Simulation summary

With rev-vdW-DF2, we obtain for the reaction CH3C(O)2CHC(CH3)O* + O* → CH3C(O)2CHC(CH2)O* + OH* on Ru(10-15) a carbon-hydrogen distance in the activated complex (bond being broken) of 1.49 angstrom, a H-O bond length in the transition state (forming bond) of 1.16 angstrom, an imaginary frequency of the transition state (magnitude, rigid slab) of 1089 cm^-1, a q<sub>ads</sub>(TS), net Bader charge of -2.19 e and a zero-point energy correction to the forward activation energy of -0.13 eV. Calculations on Al on Cd's site in zinc-blende CdS [F-43m] (in the growth that favours it most, with chemical potentials relative to the elements of -0.84 eV for Al and 0 eV for Cd) with r²SCAN with HSE06 band edges + a hydrogenic model with r²SCAN's band mass (remark: not checked against measurements) yield a formation energy at the VBM for charge state 0 of 0.30 eV. Calculations on an O atom (bonded to 4 Zn; 3.51 Å from the defect) at interstitial H (charge -1; as H on metal; nearest metals Zn at 1.7 Å, Zn at 1.7 Å, In at 2.8 Å, Ga at 3.0 Å and Zn at 3.4 Å) in a-InGaZnO (In:Ga:Zn = 1:1:4) with r2SCAN (remark: such values missed their lab check; a learned potential made the glass; usually not the lowest form at this charge; the sign means little, as η is near 1) yield an oxygen-17 quadrupolar coupling C_Q of 1.22 MHz and an asymmetry η<sub>Q</sub> of the quadrupole coupling tensor of 0.99. Calculations on the gas-phase ligand exchange SiCl4 + BH3 → SiHCl3 + BH2Cl with transition-state theory with Eckart tunneling on ωB97M-V//ωB97X-D3(BJ) (remark: not checked against measurements) yield a log₁₀ reaction probability per collision (100 °C, high-pressure limit) of -12.7, a log₁₀ reaction probability per collision (200 °C, high-pressure limit) of -10.8, a log₁₀ reaction probability per collision (300 °C, high-pressure limit) of -9.6 and a log₁₀ reaction probability per collision (400 °C, high-pressure limit) of -8.7. Calculations on a nearest-neighbor V<sub>O</sub>–V<sub>Si</sub> pair in alpha-quartz SiO<sub>2</sub> (charge -1, spin 1/2, about C1 symmetry, nucleus: Si with 4 O at 1.59 to 1.65 Å, 1.59 Å from the atom with the most spin) with HSE06 yield an integrated spin magnetization in the atom's Voronoi volume of 0.005 electrons, an integrated s spin density inside the atomic PAW sphere of -0.003 electrons, a p-orbital spin population in the atom's PAW sphere of -0.001 electrons and a d contribution to the site's PAW-sphere spin magnetisation of 0.007 electrons. With a mean-field microkinetic model on rev-vdW-DF2 (worse than guessing on published processes), we obtain for TiAl growth by thermal ALD from alternating pulses of TiCl<sub>4</sub> (first) and Al(C<sub>2</sub>H<sub>5</sub>)<sub>3</sub> (second) on a γ-TiAl(110) substrate with Al termination (doses: 10 Pa for 2 s then 100 Pa for 10 s, with 5 s purges) (remark: this model missed its lab check; saturation is unsure, as dense layers rebuild the surface; the cycles deposit an excess of the co-reactant's metal, with solid C favoured; the amount may depend on the film's assumed reach; the co-reactant alone keeps depositing its own metal) a net Al deposition per ALD cycle at 400 °C of 26 atoms/nm² and a net Ti deposition per ALD cycle at 400 °C of 0.00 atoms/nm². With ωB97X-D3(BJ), we obtain for gaseous TaCl4Br⁻ (doublet, anion of: bromotetrachlorotantalum) an energy of zero-point vibrations of 0.147 eV, a lowest harmonic vibrational wavenumber of 47 cm^-1 and a highest harmonic frequency ω<sub>max</sub> of 373 cm^-1. With RPBE at r²SCAN's lattice, we obtain for a nearest-neighbor P<sub>Si</sub>–H<sub>i</sub> pair in β-Si<sub>3</sub>N<sub>4</sub> (charge -2, C1 symmetry, local vibrational mode: the highest of 2, mainly a stretch of N-H) a harmonic vibrational frequency of 3224 cm^-1. Calculations on the Σ35 (513)[11-2] symmetric tilt grain boundary in CsCl-type RuAl with r2SCAN yield a largest interstitial void radius, measured to the nearest nucleus of 2.22 angstrom. Calculations on the reaction O-H* + MoCp2H2 → O-MoH2(C5H5)* + CpH (with that O pulled off the surface; MoCp2H2 = bis(cyclopentadienyl)dihydridomolybdenum) on Cu<sub>2</sub>O(100) model of the Cu native oxide, with 5.6 bridging OH sites per nm² (at a gas pressure of 10 Pa, in a 1.43 nm² simulation cell) with transition-state theory on optB88-vdW//r²SCAN+rVV10 (remark: r2SCAN+rVV10 missed its lab check on sticking probabilities; with estimated vibrations) yield an Arrhenius E<sub>a</sub> of the reaction from the adsorbed state at 250 °C of 1.83 eV, a log10 of the first-order rate constant for reaction of the adsorbed species, in s⁻¹, at 250 °C of -5.5 and a log10 γ (γ = reaction probability per collision) at 250 °C of -13.5. With rev-vdW-DF2, we obtain for an ordered monolayer of the thiol C11H24S (R-SH → RS* + ½ H2, R = undecyl) on bare W(110) surface (packing density 3.54 molecules/nm², 1 per supercell) (remark: this kind of calculation missed its lab check; such tilts were far too large) a θ<sub>tilt</sub> of the chains (vs surface normal) of 51 degrees. With HSE06, we obtain for a F<sub>Sb</sub> center in InSb-I (chemical potentials referenced to the elemental phases) (remark: an unsure finite-size correction; not checked against measurements) a defect formation energy at mid-gap of -1.36 eV, a favoured charge state with the Fermi energy at the middle of the band gap of 2 e, a formation energy at the VBM for charge state +2 of -1.72 eV and a formation energy at the VBM for charge state 0 of -1.28 eV.